With HSE06 on r2SCAN geometries, we obtain for a Ga atom (bonded to 4 O; 3.78 Å from the defect) at interstitial H (charge -1; as a hydroxyl; nearest metals Ga at 2.3 Å, Ga at 2.5 Å, In at 2.7 Å, In at 2.9 Å and Ga at 2.9 Å) in amorphous InGaZnO4 (cooled at 3 K/ps) (remark: such values missed their lab check; a learned potential made the glass; it may ionize in a larger cell; metals trap two of the electrons, and in HSE06 such forms are almost never as stable as charge +1; includes a lasting rearrangement of the glass) a NQCC C_Q for Ga-71 of 23.6 MHz.

With HSE06 on r2SCAN geometries, we obtain for a Ga atom (bonded to 4 O; to 5 O without the defect; 3.21 Å from the defect) at an O vacancy (charge 0; the missing O was bonded to 3 Ga; nearest metals Ga at 1.7 Å, Ga at 1.9 Å, Ga at 3.1 Å, Ga at 3.2 Å and Ga at 3.7 Å) in Ga<sub>2</sub>O<sub>3</sub> in the amorphous phase (remark: such values missed their lab check; a learned potential made the glass; includes a lasting rearrangement of the glass) a NQCC C_Q for Ga-71 of -16.4 MHz.

Calculations on a Ga atom (bonded to 5 O at 1.85 to 2.10 Å) in amorphous 2:2:1 indium-gallium-zinc oxide (defect-free quenched configuration #1) with HSE06 on r2SCAN geometries (remark: such values missed their lab check; a learned potential made the glass) yield a NQCC C_Q for Ga-71 of 12.6 MHz.